Simulation summary

Formula; Symmetry; Theory; Result; measured
Na2BeF4; Fddd, #70; r2SCAN; "density 2.64 g/cm³; energy above competing phases 6 meV/atom; cohesive energy 4.60 eV/atom"; Na2BeF4 (orthorhombic, Pnma): density 2.47 g/cm³ (298 K)
La6YTh; Fm-3m, #225; r2SCAN; "density 6.71 g/cm³; cohesive energy 4.17 eV/atom; states at Fermi level 1.748 per eV per atom"; -